compound; symmetry; system; method; remark; result
Fe3CoMn2; P4/mmm; under 10 GPa; BEEF-vdW; doubtful; "electronic density of states near the Fermi level (within about 0.2 eV) 1.132 states/eV per atom; spin polarisation near the Fermi level -20.31 %; maximum site-projected spin moment 1.934 μ_B"
ordered MgLaCuSi1.5Ge0.5; C2; -; DFT (r2SCAN); -; electronic density of states near the Fermi level (within about 0.2 eV) 0.349 states/eV per atom
CoAuIn; Imma; -; LDA (VWN); -; electronic density of states near the Fermi level (within about 0.2 eV) 0.890 states/eV per atom
Pt2Al3; I4/mmm; -; DFT (LDA); -; electronic density of states near the Fermi level (within about 0.2 eV) 0.249 states/eV per atom
Hf3TiCN3; I4mm; -; hybrid DFT (HSE06); -; electronic density of states near the Fermi level (within about 0.2 eV) 0.239 states/eV per atom
AlB2As2Sb; Imm2; -; DFT (LDA); -; electronic density of states near the Fermi level (within about 0.2 eV) 0.164 states/eV per atom
Sc2SbSe; R3m; in the Sc2SbTe lattice; mBEEF; -; "electronic density of states near the Fermi level (within about 0.2 eV) 0.743 states/eV per atom; average band velocity magnitude at EF 2.574 10⁵ m/s"
Nb4Mo; I4/m; (001)-plane biaxial strain: +1%, cell clamped out of plane; DFT (r2SCAN); -; "electronic density of states near the Fermi level (within about 0.2 eV) 1.132 states/eV per atom; energy relative to the unstrained structure 4.321 meV/atom; average in-plane stress (σxx + σyy)/2 (tensile > 0) 3.953 GPa"